Ba3Sc2Cu2O5S2 (I4/mmm, tetragonal), -1.5% uniaxial strain along [001] | GGA-PBEsol | strain energy 0.855 meV atom⁻¹ | uniaxial normal stress (compression negative) -1.129 GPa
SiO2 (C2), -0.75% uniaxial strain along [100] | Tersoff (force field) | strain energy 0.247 meV atom⁻¹ | uniaxial normal stress (compression negative) -0.549 GPa
ZnTe (F-43m), +2.25% shear strain between [110] and [001] | GGA-PBEsol | strain energy 1.421 meV atom⁻¹ | shear stress 0.729 GPa
Ir-Pt-Sn compound IrPtSn4 (P4/mmm, tetragonal), +1.6% biaxial strain in the (001) plane, other dimensions held | GGA-PBEsol | strain energy 8.864 meV atom⁻¹ | mean in-plane normal stress in the tension-positive convention 3.964 GPa
Cd2Zn3O5 (cadmium zinc oxide) (Cm, monoclinic), +2.4% uniaxial strain along [100] | GGA-PBEsol | strain energy 2.743 meV atom⁻¹ | uniaxial normal stress (compression negative) 2.805 GPa
ε-Au3In, +1.5% biaxial strain in the (001) plane | GGA-PBEsol (remark: doubtful) | strain energy 3.452 meV atom⁻¹
FeSi-type ruthenium monosilicide (P213, cubic), -1% uniaxial strain along [110] | GGA-PBEsol | strain energy 1.235 meV atom⁻¹ | uniaxial normal stress (compression negative) -3.096 GPa
La3AuS6 (lanthanum gold sulfide) (P-1, triclinic), -3.6% biaxial strain in the (001) plane, other dimensions held | PET-OMat-S (machine-learned potential) | strain energy 33.55 meV atom⁻¹ | mean in-plane normal stress in the tension-positive convention -6.188 GPa
L11 PtCu (R-3m), +4.5% biaxial strain in the (11-20) plane, other dimensions held | MEAM (force field) | strain energy 62.34 meV atom⁻¹ | mean in-plane normal stress in the tension-positive convention 14.16 GPa
open-framework Si (Si24) (Cmcm), -0.5% biaxial strain in the (010) plane | EDIP (force field) | strain energy 0.393 meV atom⁻¹ | mean in-plane normal stress in the tension-positive convention -0.574 GPa
zincblende aluminum nitride, +2% biaxial strain in the (001) plane, other dimensions held | MEAM (force field) | strain energy 12.27 meV atom⁻¹ | mean in-plane normal stress in the tension-positive convention 8.995 GPa
ZnAl4As4S (R3m, rhombohedral), +2.4% biaxial strain in the (0001) plane, other dimensions held | GGA-PBEsol | strain energy 13.25 meV atom⁻¹ | mean in-plane normal stress in the tension-positive convention 3.786 GPa
Cs2PtCl2Br2 (Pmm2, orthorhombic), -3% biaxial strain in the (001) plane, other dimensions held | rev-vdW-DF2 | strain energy 7.307 meV atom⁻¹ | mean in-plane normal stress in the tension-positive convention -1.087 GPa
copper (Fm-3m, cubic), +2% uniaxial strain along [110] | PET-OMat-S (machine-learned potential) | strain energy 1.755 meV atom⁻¹ | uniaxial normal stress (compression negative) 2.219 GPa
2H-tungsten telluride, +2% uniaxial strain along [0001], other dimensions held | rev-vdW-DF2 | strain energy 1.238 meV atom⁻¹ | uniaxial normal stress (compression negative) 0.781 GPa
4H-zinc(II) sulfide, +2.4% biaxial strain in the (0001) plane | LDA | strain energy 10.64 meV atom⁻¹ | mean in-plane normal stress in the tension-positive convention 3.635 GPa
InScAl3N5 (indium scandium aluminum nitride) (R3m, rhombohedral), -2.4% uniaxial strain along [0001] | r²SCAN+D3(BJ)+SOC | strain energy 7.512 meV atom⁻¹ | uniaxial normal stress (compression negative) -8.209 GPa
Ga3B4P7 (I-4m2), -3% biaxial strain in the (100) plane, other dimensions held | GGA-PBEsol | strain energy 28.15 meV atom⁻¹ | mean in-plane normal stress in the tension-positive convention -10.65 GPa
MgZn3S4 (magnesium zinc sulfide) (P-43m, cubic), -4.5% biaxial strain in the (001) plane | GGA-PBEsol | strain energy 23.28 meV atom⁻¹ | mean in-plane normal stress in the tension-positive convention -4.110 GPa
BeMg3Te4 (beryllium magnesium telluride) (Cm, monoclinic), -1% uniaxial strain along [010] | GGA-PBEsol | strain energy 0.417 meV atom⁻¹ | uniaxial normal stress (compression negative) -0.445 GPa
K2PbSTe (P21/m), +2.4% shear strain between [100] and [010] | GGA-PBEsol | strain energy 0.231 meV atom⁻¹ | shear stress 0.081 GPa
Na2CdSnS4 (sodium cadmium tin sulfide) (I-4, tetragonal), +1.12% shear strain between [110] and [001] | GGA-PBEsol | strain energy 0.157 meV atom⁻¹ | shear stress 0.170 GPa
double perovskite NaLa2TaO6, -2.4% biaxial strain in the (010) plane | rev-vdW-DF2 | strain energy 9.779 meV atom⁻¹ | mean in-plane normal stress in the tension-positive convention -4.766 GPa
W-Al compound WAl5 (R32, rhombohedral), +1.2% uniaxial strain along [1-100] | EAM (force field) (remark: doubtful: it relaxed to a cell whose proportions differ from the given one's by over 8%) | strain energy 0.556 meV atom⁻¹ | uniaxial normal stress (compression negative) 0.843 GPa